Computed values

compound	symmetry	system	theory	remark	result
Nb3Co4Ge2Si2	Immm	-	PBEsol	-	energy of formation -0.6 eV per atom
trigonal InAl3Sb3As	#156	-	HSE06	-	calculated smallest direct gap 0.379 eV
Hf2TiCrN4	Pmm2	+1.6% biaxial strain in the (100) plane, other dimensions held	LDA	-	net moment 0.2 μB per atom
Co2Pd2Ni	I4mm	-	PBEsol	doubtful	magnetocrystalline anisotropy (positive for an easy axis) -0.069 meV/atom; magnetocrystalline anisotropy per volume (positive for an easy axis) -0.912 MJ/m³